{"formula": "Zn2PCl", "sg": "P3m1", "case": "-2.4% biaxial strain in the (0001) plane", "xc": "MACE-MPA-0+D3(BJ) (machine-learned potential)", "volume per atom [Å^3/atom]": 21.5}
{"formula": "cubic BaTiO3", "sg": "Pm-3m", "case": "uniaxially strained by -1% along [111]", "xc": "r²SCAN", "hole conductivity effective mass (directional harmonic mean) [m_e]": 1.135, "strain energy per atom [meV/atom]": 1.421, "uniaxial normal stress (compression negative) [GPa]": -3.294}
{"formula": "TiSSe", "case": "atomically thin sheet", "xc": "GGA-PBEsol", "average two-dimensional elastic modulus E2D [N/m]": 75.14}
{"formula": "MgGeO3", "sg": "R32", "case": "+1.6% biaxial strain in the (11-20) plane, other dimensions held", "xc": "mBJ", "remark": "doubtful", "hole conductivity effective mass (directional harmonic mean) [m_e]": 3.247}
{"formula": "MnSnSe3", "sg": "R3", "case": "uniaxially strained by +1% along [0001]", "xc": "WC", "DOS near EF (about ±0.2 eV) [states/eV per atom]": 0.416, "degree of spin polarisation around EF [%]": 13.98, "highest spin moment of any atom [μB]": 4.092}
{"formula": "rock-salt TiN", "sg": "Fm-3m", "case": "-1.5% uniaxial strain along [001]", "xc": "r²SCAN", "DOS near EF (about ±0.2 eV) [states/eV per atom]": 0.406, "average vF [10⁵ m/s]": 7.312, "strain energy per atom [meV/atom]": 3.768, "uniaxial normal stress (compression negative) [GPa]": -8.858}
{"formula": "GaAlBN3", "sg": "P3m1", "xc": "optB88-vdW", "me* [m_e]": 0.42}
{"formula": "InSb3S6", "sg": "R3m", "xc": "PBE+D3(BJ)", "mass density [g/cc]": 4.810, "average distance from each atom to its closest neighbor [angstrom]": 2.670, "lattice parameter a [angstrom]": 3.868, "c [angstrom]": 53.76, "mean first-shell distance at the S site [angstrom]": 2.741}
{"formula": "WP", "sg": "P-6m2", "case": "+3% biaxial strain in the (0001) plane", "xc": "GGA-PBEsol", "lowest zone-center optical phonon frequency (negative if imaginary) [cm^-1]": 372.3}
{"formula": "anatase TiO2", "sg": "I41/amd", "xc": "r2SCAN+rVV10", "theoretical minimum direct band gap [eV]": 2.783, "experimental value": "smallest direct gap = 3.5 eV (anatase)"}
{"formula": "YInSc4Al2N8", "sg": "Cm", "xc": "PET-MAD-S 1.6 (machine-learned potential)", "bulk elastic modulus [GPa]": 147}
{"formula": "ZrMoSe2Te2", "sg": "Cm", "case": "uniaxially strained by -1% along [001]", "xc": "PBE+D3(BJ)", "volume per atom [Å^3/atom]": 23.7}
{"formula": "HfWN2", "sg": "P-6m2", "xc": "r²SCAN", "lowest zone-center optical phonon frequency (negative if imaginary) [cm^-1]": 126.3}
{"formula": "HfZrO4", "sg": "Pc", "xc": "PET-OMAD-S (machine-learned potential)", "remark": "without LO-TO splitting", "top zone-centre optical mode [cm^-1]": 707}
{"formula": "Ga3Al3N5As", "sg": "Cm", "xc": "PET-OMat-S (machine-learned potential)", "Hill shear modulus [GPa]": 84.93, "Young's modulus E in the Hill approximation [GPa]": 212.5, "νH": 0.251, "Vickers hardness predicted by an empirical model [GPa]": 12.82, "vL (polycrystal) [km/s]": 7.361, "polycrystalline transverse sound velocity [km/s]": 4.243}
{"formula": "Cd5S4Se", "sg": "I-4m2", "xc": "GGA-PBE", "theoretical bandgap [eV]": 0.95}
{"formula": "GeSi3C3Sn", "sg": "P3m1", "xc": "LDA", "DOS near EF (about ±0.2 eV) [states/eV per atom]": 0.231}
{"formula": "Sr2ZrRuO6", "sg": "P4/mmm", "case": "uniaxially strained by -1% along [001]", "xc": "GGA-PBEsol", "remark": "doubtful", "DOS near EF (about ±0.2 eV) [states/eV per atom]": 0.417, "highest spin moment of any atom [μB]": 0.264, "strain energy per atom [meV/atom]": 1.275}
{"formula": "PtNi3Al4", "sg": "P4/mmm", "case": "under biaxial strain of +2% in the (100) plane", "xc": "r2SCAN+rVV10", "DOS near EF (about ±0.2 eV) [states/eV per atom]": 0.405}
{"formula": "Sc2OSeTe", "sg": "Cm", "xc": "MACE-MPA-0 (machine-learned potential)", "remark": "doubtful: the cells may differ in a second way, such as a distortion that only some of them made, so their differences needn't come from the stated change", "formation energy per atom [eV per atom]": -2.01}
{"formula": "WNbS2Se2", "sg": "P-6m2", "xc": "GFN1-xTB (tight binding)", "theoretical bandgap [eV]": 0.00}
{"formula": "Sn4SeTe3", "sg": "C2/m", "xc": "r²SCAN", "average distance from the Sn site to its 6 nearest neighbors [angstrom]": 3.142}
{"formula": "Mg2LiGe", "sg": "F-43m", "xc": "PET-OMat-S (machine-learned potential)", "formation energy per atom [eV per atom]": -0.13}
{"formula": "Fe2Co3PtNi6", "sg": "Pm", "xc": "GGA-PBEsol", "shortest Co–neighbor distance in the first coordination shell [angstrom]": 2.428, "distance from cobalt to the furthest atom in its first coordination sphere [angstrom]": 2.617}